First-principles data

According to LDA, Ga₂AlBAs₄ (No. 111) has an enthalpy of formation of -0.16 eV/atom.
At the SevenNet-0 (machine-learned potential) level, the Ta-Ir-Zn compound TaIrZn (No. 44) (on the lattice of TaIrAu) (remark: doubtful: it relaxed to a cell whose proportions differ from the given one's by over 8%; without LO-TO splitting) shows an ω_max(Γ) of 175 cm-1.
At the GGA-PBEsol level, MgHf2Au3 (P4/mmm) shows a DOS near E_F (about ±0.2 eV) of 0.744 states/eV per atom.
According to PET-OMAD-S (machine-learned potential), BaAs3 (C2/m) (+1.6% biaxial strain in the (001) plane, other dimensions held) has an energy relative to the unstrained structure of 3.869 meV atom⁻¹ and an average of the two in-plane principal stresses (tension taken as positive) of 1.379 GPa.
At the r²SCAN level, cubic PTO (No. 221) shows a crystal density of 8.259 g cm⁻³, an average nearest-neighbour interatomic distance of 2.131 Å, an a-axis length of 3.935 Å and an average distance from the Ti site to its 6 nearest neighbors of 1.968 Å. In experiments on it, a = 3.97 Å (cubic). In experiments on PbTiO3 (tetragonal, P4mm), the density is 7.94 g/cm³ (calculated from crystal structure).
According to SevenNet-l3i5 (machine-learned potential), Cs3SO4F (P-43m) has a VRH shear modulus G of 11.50 GPa, a VRH Young's modulus of 29.69 GPa, a C11 of 37.91 GPa, a C12 of 16.54 GPa, a C44 of 12.07 GPa and a Poisson's ratio (Hill) of 0.291.
According to r²SCAN, the cesium rubidium gold phosphide Cs₃RbAu₂P₂ (No. 6) (remark: without LO-TO splitting) has an ω_max(Γ) of 295 cm-1.
According to vdW-DF2, Li₂LuO₆I (No. 148) (at 8 GPa) has an atomic volume of 11.8 Å³ per atom.